bare Mo(110) versus amorphous Si3N4 with 4.3 NH2 and 4.3 NH per nm², initial uptake of Mo(C6H6)2 after the inhibitor bis(dimethylamino)dimethylsilane (100 Pa; a full layer wherever it stays), precursor at 10 Pa by transition-state theory on rev-vdW-DF2//r2SCAN+rVV10 (no better than guessing on published processes) (remark: this method missed its lab check on sticking probabilities; first steps on ideal surfaces, not a film's selectivity; one patch of a glass that a learned potential made; the limits are for a further step that takes 1 s or no time; the slab has a lower form; this approach missed its lab check on selectivity; uptake on Mo(110) may be too high; uptake on Si3N4 may be too low) -> lower bound on log10(r_uptake on Mo(110) / r_uptake on Si3N4) at 150 °C -1.1, lower bound on log10(r_uptake on Mo(110) / r_uptake on Si3N4) at 250 °C -0.8, lower bound on log10(r_uptake on Mo(110) / r_uptake on Si3N4) at 350 °C -0.6, upper end of the range of log10(rate on Mo(110) / rate on Si3N4) for uptake at 150 °C 2.5, upper end of the range of log10(rate on Mo(110) / rate on Si3N4) for uptake at 250 °C 1.9, upper end of the range of log10(rate on Mo(110) / rate on Si3N4) for uptake at 350 °C 1.6